GaAlNAs [P3m1]
functional: PBEsol
remark: doubtful: differences from other cells or methods may come from unequal k-meshes, smearings or other settings
frequency of the lowest Γ-point optical mode (negative values denote imaginary frequencies): 90.26 cm-1

AlGaN2 [P3m1]
functional: BLYP
frequency of the lowest Γ-point optical mode (negative values denote imaginary frequencies): 186.7 cm-1

SnSSe [P6₃mc]
functional: PBE+D3(BJ)
frequency of the lowest Γ-point optical mode (negative values denote imaginary frequencies): 27.15 cm-1

SiSn [R3̄m], +1% biaxial strain parallel to (112̄0)
functional: PET-OMat-S (machine-learned potential)
frequency of the lowest Γ-point optical mode (negative values denote imaginary frequencies): 52.26 cm-1

Hg₂SSe [P4̄m2]
functional: PBE
frequency of the lowest Γ-point optical mode (negative values denote imaginary frequencies): 20.68 cm-1

thortveitite (Sc₂Si₂O₇) [C2/m]
functional: r2SCAN
frequency of the lowest Γ-point optical mode (negative values denote imaginary frequencies): 139.3 cm-1

vacancy-ordered double perovskite SnCs₂I₆
functional: PET-MAD-S 1.6+D3(BJ) (machine-learned potential)
frequency of the lowest Γ-point optical mode (negative values denote imaginary frequencies): 11.96 cm-1

HfMoSi [F-43m]
functional: PBE
frequency of the lowest Γ-point optical mode (negative values denote imaginary frequencies): 123.4 cm-1

Pt2CuAl [P4/mmm], +1.2% uniaxial strain along [001]
functional: PBEsol
frequency of the lowest Γ-point optical mode (negative values denote imaginary frequencies): 95.77 cm-1

SnTiSSe₃, 2D sheet, +1% uniaxial strain along the shortest lattice vector
functional: PET-OMAD-S (machine-learned potential)
frequency of the lowest Γ-point optical mode (negative values denote imaginary frequencies): 51.41 cm-1

Fe2CoNi [P4/mmm]
functional: EAM (force field)
frequency of the lowest Γ-point optical mode (negative values denote imaginary frequencies): 194.6 cm-1

AlScCu₂O₄ [P3̄m1]
functional: MACE-MPA-0 (machine-learned potential)
frequency of the lowest Γ-point optical mode (negative values denote imaginary frequencies): 58.94 cm-1